According to r2SCAN meta-GGA, As incorporated on the Se sublattice (next to 3 Cu and 1 Ge) in orthorhombic Cu2GeSe3 (1 in every 15 substituted) has a substitution energy of 0.9 eV.

According to DFT (PBEsol), UNi2P2 (uranium nickel phosphide) (I4/mmm, tetragonal) has a volume of 14 Å³ per atom.

At the DFT (PBEsol) level, the (101) face of intermetallic Zr4RuRh (P4/mmm, tetragonal) (15.6 Å thick film) shows a work function of 3.1 eV.

At the DFT (PBEsol) level, Co incorporated on the Ni sublattice (site 3 of 5) in Ni12AlAs3 (nickel aluminum arsenide) (P4/mmm, tetragonal) (8.33% Co-doped) shows a lattice constant a of 3.519 Å, a lattice constant c of 14.20 Å, a mean distance from the doped site to its 12 nearest neighbours of 2.499 Å and a change in volume per atom of -0.302 %.